transition-state theory on rev-vdW-DF2//r²SCAN+rVV10 run on pristine Ru(0001), reaction [C5H6O2]H* + Hf(NEtMe)4 → [C5H6O2]Hf(NEtMe)3* + HNEtMe (Hf(NEtMe)4 = tetrakis(ethylmethylamido)hafnium) at a full inhibitor layer of acetylacetone (enol) (bound by Hacac → C5H7O2* + ½ H2; 2.5 per nm²), less one molecule per cell,, 1.57 nm² surface unit cell, gas-phase pressure of 10 Pa (remark: not checked against measurements; with estimated vibrations) finished: base-10 logarithm of the per-site net rate in s⁻¹ at 150 °C, assuming no competing reactions = 3.9, base-10 logarithm of the per-site net rate in s⁻¹ at 250 °C, assuming no competing reactions = 2.2, base-10 logarithm of the per-site net rate in s⁻¹ at 350 °C, assuming no competing reactions = 0.8
HSE06 on r²SCAN geometries run on amorphous InGaZnO4 of low density (5.24 g/cm³), O atom (bonded to 2 In and 1 Zn; 3.94 Å from the defect) at an O vacancy (charge 0; the missing O was bonded to 3 In and 1 Zn; nearest metals In at 1.5 Å, In at 2.0 Å, Zn at 2.8 Å, In at 2.8 Å and In at 3.3 Å) (remark: such values missed their lab check; a learned potential made the glass) finished: C_Q(¹⁷O) = 4.49 MHz
r²SCAN+rVV10 run on perovskite phase of CaTiO₃, (110) film clamped to the lattice of SrRuO3, space group Pna21, pseudocubic axes a ≤ b (remark: not checked against measurements) finished: a = 3.816 Å, lattice parameter b = 3.816 Å, c-axis length = 3.910 Å, formula unit volume Vfu = 56.87 Å³, mean bridging-anion bond angle between neighbouring octahedra = 154.0 degrees, maximum lattice angle deviation from 90° = 2.8 degrees
ωB97M-V/SMD//B3LYP-D4 run on the aqueous reaction SiF(NH2)2(NHSiH3) + H2O → SiH3(NH2) + SiF(OH)(NH2)2, undissociated molecules at 1 mol/L in pure water, no explicit solvent (remark: checked against only a few measurements) finished: free energy of reaction ΔGr (T = 25 °C) = -39.7 kJ/mol, electronic reaction energy = -24.5 kJ/mol